Computed values

1. WC-type ZrTe: r2SCAN+D3(BJ) N(E) within ~0.4 eV of EF 0.224 states/eV per atom
2. Sr₄Zn₃Ga in Pmm2, orthorhombic, neutral point defect V_Sr (next to 4 Ga and 3 Zn), 32-atom simulation cell: HSE06 N(E) within ~0.4 eV of EF 0.659 states/eV per atom